With r²SCAN shifted to the HSE06 gap, we obtain for La3Si2O7Cl3 [#4] a static index of refraction (electronic only) of 1.82, a clamped-ion dielectric permittivity ε(∞) of 3.30, a refractive index at 589 nm of 1.84, an optical birefringence (λ → ∞) of 0.017, a birefringence value (Δn) at λ = 589 nm of 0.018 and an Abbe number of 55.
Calculations on Sn3GaRh2Ca2 [#8] with r²SCAN yield an electron occupation of the 5s subshell per tin atom of 1.4, a centre of gravity of the occupied Sn 5s states with respect to the Fermi energy of -7.65 eV, an electron occupation of the 5p subshell per tin atom of 2.9 and a centre of gravity of the occupied Sn 5p states with respect to the Fermi energy of -3.01 eV.
Calculations on RhAgF4 [#15] with r²SCAN yield an electron effective mass of 2.80 m_0.
Calculations on BaPdCl4 [Pbcn] with r²SCAN+rVV10 yield an effective mass of holes in the c direction of 1.2 m_0, a hole effective mass along b of 23 m_0 and a hole mass along the a-axis of 24 m_0.
With HSE06, we obtain for Pt2Pd5Ni [#139] a computed band gap of 0.00 eV.
With r²SCAN, we obtain for ZnTi2O10P2 [#43] an enthalpy of formation of -2.62 eV per atom.
Calculations on CoErSi2 [#63] with r²SCAN yield a modulus of rigidity of 64.6 GPa, a Young modulus of 168 GPa, a Poisson coefficient of 0.30, a density ρ of 7.45 g/cc, a bulk modulus −V(∂P/∂V) of 136 GPa and an A^U of 0.21.
With r²SCAN+U, we obtain for Li4NiV3P4O16 [#6] an average volume per atom of 10.3 Å³/atom.
Calculations on AlIr2TaSr [#119] with r²SCAN yield a DOS(EF) of 0.67 per eV per atom.
Calculations on Ti8Rh7Al15 [Imm2] with r²SCAN yield a modulus of rigidity of 94.0 GPa, a Young modulus of 236 GPa, a Poisson coefficient of 0.25, a density ρ of 5.58 g/cc, a bulk modulus −V(∂P/∂V) of 159 GPa and an A^U of 0.05.
Calculations on Mo2O13P3 [#15] with r²SCAN+U yield a m* of holes at 10° from the normal to (100) of 0.90 m_0 and a valence-band hole effective mass at an angle of 10° to c of 11 m_0.
Calculations on monoclinic ZrF4 with r²SCAN yield an electron effective mass of 1.40 m_0.
With r²SCAN, we obtain for CuNi3Y2Ge4 [#115] a CIE L* of 71, a CIELAB red-green coordinate a* of 6, a color parameter b* of 2 and a chroma C* of 6.
Calculations on Zn4SeS3 [#160] with r²SCAN yield a Se-site Vzz of 4.33 ×10²¹ V/m² and an asymmetry parameter of the electric field gradient at Se of 0.00.
Calculations on Zn2LaGe2 [#139] with r²SCAN yield a La-site Vzz of 5.86 ×10²¹ V/m², an asymmetry parameter of the electric field gradient at La of 0.00, a La quadrupolar coupling constant CQ (absolute value) of 29.2 MHz, a highest pure quadrupole resonance frequency of lanthanum of 6.26 MHz, a Zn-site Vzz of -1.34 ×10²¹ V/m² and an asymmetry parameter of the electric field gradient at Zn of 0.00.
Calculations on PaCuLiTe3 [#63] with r²SCAN+rVV10 yield an electron effective mass of 7.10 m_0.
Calculations on AlH2P3O10·2H2O [#13] with r²SCAN+rVV10 yield an Al-site Vzz of 0.57 ×10²¹ V/m², an asymmetry parameter of the electric field gradient at Al of 0.26, an Al quadrupolar coupling constant CQ (absolute value) of 2.02 MHz and a highest pure quadrupole resonance frequency of aluminum of 0.597 MHz.
With r²SCAN, we obtain for UZnO4 [#65] a closest U–O contact distance of 1.93 Å and a closest Zn–O contact distance of 1.96 Å.
With r²SCAN, we obtain for CoFeMn2P2 [#26] an electron occupation of the 3d subshell per manganese atom of 5.6, a centre of gravity of the occupied Mn 3d states with respect to the Fermi energy of -3.13 eV, an electron occupation of the 3d subshell per iron atom of 7.0, a centre of gravity of the occupied Fe 3d states with respect to the Fermi energy of -2.40 eV, an electron occupation of the 3d subshell per cobalt atom of 8.0 and a centre of gravity of the occupied Co 3d states with respect to the Fermi energy of -2.47 eV.
Calculations on K3BeH5 [I4/mcm] with r²SCAN yield a computed band gap of 4.35 eV.
Calculations on InScNa2O4 [#10] with r²SCAN yield an electron occupation of the 3d subshell per scandium atom of 1.2, a scandium 3d band centre (filled states only, valence band top at zero) of -2.07 eV, an electron occupation of the 5s subshell per indium atom of 0.6, an indium 5s band centre (filled states only, valence band top at zero) of -4.39 eV, an electron occupation of the 5p subshell per indium atom of 0.7 and an indium 5p band centre (filled states only, valence band top at zero) of -2.65 eV.
Calculations on SnPtFeO6 [#102] with r²SCAN+U yield a maximum sphere-projected spin moment of 3.99 μ_B and an energy by which the best altermagnetic configuration is favored over the best non-altermagnetic one of -14 meV per magnetic atom.
Calculations on CsTlVS3 [P-1] with r²SCAN with spin–orbit coupling yield a VB spin splitting of 0.00 meV, a valence-band spin-splitting coefficient α of 0.00 eV Å, a CB spin splitting of 0.00 meV and a conduction-band spin-splitting coefficient α of 0.00 eV Å.
With r²SCAN+U, we obtain for UInBa2O6 [#87] an In quadrupolar coupling constant CQ (absolute value) of 2.05 MHz and a highest pure quadrupole resonance frequency of indium of 0.342 MHz.